At the r2SCAN+rVV10 level, a $\mathrm{Mn_{Zn}}$ center in magnesium zinc selenide (MgZnSe$_{2}$) [P-4m2] (alloy with ordered site occupancies) shows a QTAIM charge of the Mn atom with the defect in the +1 charge state of 1.17 e and a QTAIM charge of the Mn atom with the defect in the 0 charge state of 1.14 e. According to DFT (r2SCAN), Mn on B's site in cubic BAs [F-43m] has a QTAIM charge of the Mn atom with the defect in the +1 charge state of 0.75 e, a QTAIM charge of the Mn atom with the defect in the 0 charge state of 0.75 e and a QTAIM charge of the Mn atom with the defect in the -1 charge state of 0.75 e.